Computed values

With DFT (r2SCAN), we obtain for a neutral Bi-on-Sn antisite in In9Sn2Bi (P4/mmm) (24-atom cell) (remark: doubtful: the cells may differ in a second way, such as a distortion that only some of them made, so their differences needn't come from the stated change) a near-Fermi-level density of states (DOS, window half-width ≈ 0.4 eV) of 0.469 states/eV per atom.

With DFT (PBEsol), we obtain for Re substituting for Ga in Cr2GaC MAX phase (P63/mmc) (1 in 8) a near-Fermi-level density of states (DOS, window half-width ≈ 0.4 eV) of 0.899 states/eV per atom, a spin polarisation near the Fermi level of 0.40 %, a total spin magnetic moment of the cell of 0.207 μ_B and a highest spin magnetic moment among all atomic sites of 0.450 μ_B.

With DFT (PBEsol), we obtain for monoclinic Be₂Ge₂PSbAs₂ (C2, No. 5) a Hill shear modulus of 51.04 GPa, a VRH Young's modulus of 124.2 GPa, a largest normal-mode wavenumber at the simulation cell's Brillouin-zone center of 588.9 1/cm, an excess enthalpy over a mechanical mixture of C2 Be₂Ge₂PAs₃ and C2 Be₂Ge₂PSb₃ of 9.096 meV/atom, a ν_H of 0.217 and a speed of sound (longitudinal, polycrystalline) of 5.434 km/s.

With DFT (r2SCAN), we obtain for Ag substituting for Au (5-fold site) in Ba2Au3CuAs4 (C222) (1 in 9) a substitution energy of 0.3 eV.

Calculations on a 2D slab of PtHf₂S₃Se₃ with MS1 yield a valence band maximum below the vacuum level of 5.9 eV.

Calculations on tetragonal NbScSi (I4/mmm, No. 139) with DFT (r2SCAN) yield a unit cell dimension a of 3.875 Å and a unit-cell edge length c of 14.77 Å.

Calculations on a slab cut parallel to the (100) plane of Pd₄SrSi₄ (~8 Å thick, indexed on the ordered crystal's axes) with HSE12s+SOC yield a work function Φ of 4.2 eV.

Calculations on the (010) surface of Ga3Al2N2P3 (Cm) (7.1 Å film) with HISS yield an electron affinity of 3.4 eV.

With SCAN+rVV10, we obtain for Ag9In2Ga (P4/mmm) a near-Fermi-level density of states (DOS, window half-width ≈ 0.4 eV) of 0.313 states/eV per atom.

Calculations on HfTaCrN3 (C2/m) with hybrid DFT (HSE06) yield a computed bandgap of 0.0 eV.

Calculations on SrCa3Zn4O8 (Pm) with DFT (PBEsol) yield a computed bandgap of 2.0 eV.

Calculations on the (111) surface of Sc6Sn2N (Fm-3m) (15.4 Å film) with DFT (LDA) yield a computed bandgap of 0.0 eV.